DFT results

## *CHNH → *HCN + *H over Ru(101̄1)
harmonic transition-state theory on optB88-vdW//rev-vdW-DF2 results
remark: the same calculation in rev-vdW-DF2 missed its lab check on barriers
200 °C forward rate constant, log10(k/s⁻¹): 2.5
300 °C forward rate constant, log10(k/s⁻¹): 4.4
400 °C forward rate constant, log10(k/s⁻¹): 5.8
log10 of the reverse rate coefficient in s⁻¹ per surface site at 300 °C, for unit coverages of the reacting species: 3.2

## *SiN(CH₃)₂ → *N(CH₃)₂ + *Si over Mo(110)
harmonic transition-state theory on RPBE//rev-vdW-DF2 results
200 °C forward rate constant, log10(k/s⁻¹): 1.9
300 °C forward rate constant, log10(k/s⁻¹): 3.7
400 °C forward rate constant, log10(k/s⁻¹): 4.9
log10 of the reverse rate coefficient in s⁻¹ per surface site at 300 °C, for unit coverages of the reacting species: 6.4